| crystal | symmetry | case | method | remark | result | experimental value |
|---|---|---|---|---|---|---|
| YFe<sub>2</sub>Ge<sub>2</sub> | I4/mmm | (100) surface plane, 7.9 Å film | HISS | - | calculated E<sub>gap</sub> 0.00 eV | bulk YFe2Ge2 (ThCr2Si2 type, I4/mmm): band gap 0 eV (a metal, no gap) |
| Cu<sub>5</sub>Si<sub>2</sub>S<sub>7</sub> | P1 | Cd substituting for Cu (site 3 of 3), 1 in 10 | r2SCAN | - | lattice parameter along the a axis 5.314 angstrom; cell parameter along the b axis 6.395 angstrom; unit-cell edge length c 8.211 angstrom; mean dopant–neighbour distance over the 4 closest atoms 2.504 angstrom; lattice volume change on a per-atom basis 2.789 % | - |
| AgBi2S3F | P21/m | - | PBEsol | - | mean atomic volume 20.9 Å^3/atom | - |
| MnAu<sub>3</sub> | P6<sub>3</sub>/mmc | (0001) surface plane, 4.7 Å film | HSE06 | not the ground state | electronic density of states near the Fermi level (within about 0.2 eV) 0.357 states/eV per atom; highest spin moment of any atom 4.599 Bohr magnetons | - |
| Mg4IrPdIn2 | P-6m2 | (11-20) surface, 11.5 Å film | LDA | doubtful: it includes the strain energy of another functional's geometry | γ<sub>surf</sub> 1.28 J/m² | - |
| InAl<sub>3</sub>BAs<sub>5</sub> | R3m | Pb substituting for In, 1 in 4 | OFR2 | doubtful: the moment doesn't fit the electron count, so bands are partly filled on this k-mesh | calculated ε(lowest unoccupied) − ε(highest occupied) 0.000 eV | - |
| Rb2OsF2Cl4 | C2/m | - | HSE06 | - | calculated ε(lowest unoccupied) − ε(highest occupied) 2.174 eV; highest spin moment of any atom 1.181 Bohr magnetons | - |
| Cd<sub>6</sub>HgTe<sub>7</sub> | P1 | neutral interstitial H, 28-atom cell, from the pure elements | PET-OMAD-S (machine-learned potential) | - | defect formation enthalpy ΔH<sub>f</sub> 0.99 eV | - |
| Rh | R-3m | - | rMS-RPBEl | - | electronic density of states near the Fermi level (within about 0.2 eV) 1.469 states/eV per atom; ⟨v<sub>F</sub>⟩ 4.086 10⁵ m/s | - |
| Cd₅SSeTe₃ | Cm, #8 | (010) facet, 8.9 Å slab | r2SCAN+SOC | doubtful: it includes the strain energy of another functional's geometry | γ<sub>surf</sub> 0.28 J/m² | - |
| BaCaSi | Pnma | - | r2SCAN+D3(BJ)-ATM | - | mean atomic volume 32.5 Å^3/atom | - |
| ordered CuTe<sub>0.5</sub>Se<sub>1.5</sub> | Cc | (010) surface plane, 5.7 Å film | r2SCAN | - | average nearest-neighbour interatomic distance 2.419 angstrom; separation of the film's two opposite outermost atomic planes 4.133 angstrom; separation of the closest pair of atoms 2.358 angstrom | - |
| ordered ZnSe<sub>0.75</sub>Te<sub>0.25</sub> | Pmm2 | - | r2SCAN+D3(BJ) | - | lattice parameter along the a axis 4.112 angstrom; cell parameter along the b axis 8.208 angstrom; unit-cell edge length c 5.593 angstrom | - |
| Ta4Pt5 | I4/mmm | - | PBEsol | - | electronic density of states near the Fermi level (within about 0.4 eV) 0.871 states/eV per atom | - |
| Ti<sub>2</sub>Rh | I4/mmm | Si substituting for Ti, 1 in 18 | r2SCAN | - | lattice parameter along the a axis 3.031 angstrom; unit-cell edge length c 9.811 angstrom; mean dopant–neighbour distance over the 14 closest atoms 2.863 angstrom; lattice volume change on a per-atom basis -1.192 % | - |
| MgCd<sub>2</sub>Te<sub>3</sub> | Cmc2<sub>1</sub> | (110) surface plane, 13.5 Å film | r2SCAN | - | E<sub>vac</sub> − E<sub>VBM</sub> 5.80 eV | - |
| CaLaNi<sub>4</sub>Ge<sub>2</sub> | P-6m2 | (11-20) surface plane, 10.2 Å film | HSEsol | - | electronic density of states near the Fermi level (within about 0.2 eV) 0.446 states/eV per atom | - |
| Fr<sub>2</sub>KRuF<sub>6</sub> | Fm-3m | - | HISS | - | highest spin moment of any atom 0.753 Bohr magnetons | - |
| Ni<sub>7</sub>Si<sub>3</sub> | C2/m | - | PET-OMat-S (machine-learned potential) | - | mean atomic volume 10.9 Å^3/atom | - |
| Ba<sub>8</sub>RhPtAg<sub>2</sub> | P2/m | - | vdW-DF-C09 | - | electronic density of states near the Fermi level (within about 0.4 eV) 0.524 states/eV per atom | - |
| ordered Mn<sub>2</sub>Ga<sub>0.5</sub>Al<sub>2.5</sub> | C2/m | (100) surface plane, 11.8 Å film | r2SCAN | - | γ<sub>surf</sub> 1.71 J/m² | - |
| Ti4CoCu3 | I4mm | (100) surface, 10.7 Å film | PET-OMat-S (machine-learned potential) | - | γ<sub>surf</sub> 1.75 J/m² | - |
| SrCaHgP2 | Cmc21 | - | vdW-DF-C09 | - | m<sub>h</sub>* (harmonic average over directions) 0.211 mₑ | - |
| Ta<sub>3</sub>Al | Pm-3n | Nb substituting for Ta, 1 in 24 | PBEsol | - | electronic density of states near the Fermi level (within about 0.4 eV) 1.176 states/eV per atom | - |
| CuCo<sub>2</sub>As<sub>2</sub>O<sub>8</sub> | P-1 | - | HSE06 | - | heat of formation -1.35 eV atom⁻¹ | - |
| AuCu<sub>2</sub>Zn | I-4m2 | - | MACE-MPA-0 (machine-learned potential) | - | polycrystalline shear modulus in the Voigt-Reuss-Hill approximation 36.96 GPa; polycrystalline Young's modulus (Hill) 101.0 GPa; single-crystal elastic constant C11 151.3 GPa; single-crystal elastic constant C12 116.4 GPa; single-crystal elastic constant C13 111.6 GPa; single-crystal elastic constant C33 151.9 GPa | - |
| Ba3Cu3Si2 | R-3m | neutral Ba vacancy (18-fold site), 32-atom cell, from the pure elements | PET-MAD-S 1.6 (machine-learned potential) | - | defect formation enthalpy ΔH<sub>f</sub> 1.12 eV | - |
| TaWS3Te | Cm | sheet, 1 layer | mBEEF | - | electronic density of states near the Fermi level (within about 0.2 eV) 0.520 states/eV per atom | - |
| Ni3In | Pm-3m | Ga substituting for In, 1 in 8 | PBEsol | - | lattice parameter along the a axis 3.665 angstrom; mean dopant–neighbour distance over the 12 closest atoms 2.527 angstrom; lattice volume change on a per-atom basis -1.452 % | - |
| Ba<sub>2</sub>MgBi<sub>2</sub> | Cmc2<sub>1</sub> | (110) surface plane, 19.2 Å film | mBEEF | doubtful: it includes the strain energy of another functional's geometry | γ<sub>surf</sub> 0.62 J/m² | - |
| Ti3FeN | Cmcm | (110) surface, 5.7 Å film | PBEsol+DMFT | - | largest local d moment surviving at long times in the paramagnet 0.247 Bohr magnetons; maximum instantaneous local moment of a d shell 1.789 Bohr magnetons; m*/m<sub>band</sub> 1.280 | - |
| La<sub>8</sub>P<sub>3</sub>NTe<sub>4</sub> | R-3m | neutral antisite P on the Te sublattice (site 2 of 2), 32-atom cell | r2SCAN | - | electronic density of states near the Fermi level (within about 0.4 eV) 0.381 states/eV per atom | - |